First-principles data

According to RPBE ΔSCF on r2SCAN+rVV10 geometries, a surface Ti atom (bonded to 2 O and 3 N, and to O of the adsorbate; 1.1 Å below the adsorbate-free surface's top heavy atom; one of 3 alike) beside reacted butanal (turned into C4H9O2 (with OH from the slab, on Ti)) on TiN(111) slab capped by a complete O plane in place of the next N plane, with one O–H bond per three capping O atoms (coverage 1.08 per nm²) (remark: its lab check passed, but had no case like this; an idealized termination; other products may be lower) has a XPS chemical shift of Ti 2p3/2 from the substrate component of 0.22 eV.